DFT results

| Compound | Symmetry | Case | Functional | Result |
|---|---|---|---|---|
| CdZrN2 | R-3m, #166 | Cd_Zr×, 28-atom supercell, referenced to the pure elements | MACE-MPA-0 (machine-learned potential) | E_form 5.77 eV |
| GeSi2N4 | P21/m | - | HSE06@PBE | calculated band gap 4.97 eV |